Calculated properties

When an O(N) center in monoclinic Al4NP3 (Cm) (25% O-doped) is calculated with r2SCAN meta-GGA, the cell length a is 12.12 angstrom, the cell parameter along the b axis is 3.752 angstrom, the c is 6.356 angstrom and the atomic volume change ΔΩ/Ω0 is 1.395 %.

When the (001) face of tetragonal NbMo2 intermetallic (I4/mmm) (slab thickness = 14.3 Å) is calculated with DFT (PBEsol), the work function Φ is 3.98 eV.

We ran r2SCAN meta-GGA on a neutral Au(Ag) center in orthorhombic Au3Ag intermetallic (Pmm2) (Ag-rich environment, 32 atoms per supercell) and found that its E_f is 0.20 eV.

We ran HSE06 hybrid DFT on a S(Sb) center (site 1 of 2) in monoclinic Ga7As5Sb2 (Cm) (on 1 of 6 sublattice sites) (remark: doubtful) and found that its ΔE_sub is -0.12 eV.